Simulation summary

Crystal; Space group; Case; Theory; Remark; Conduction band minimum below the vacuum level [eV]
Ge₂N₂O; -; slab model of the (110) surface, film thickness ~9 Å; PBE+D3(BJ); -; 5.12
Hg₃Zn₂CdS₃Se₃ (101̄0); P31m; 18.5 Å thin film; r²SCAN+rVV10; -; 4.82
GeSiO₄ (1 0 0); Pmn2₁; 5.5 Å thin film; PBEsol; -; 4.99
W₄Se₇S; R3m; atomically thin sheet, 2L; PBE+D3(BJ); doubtful; 3.54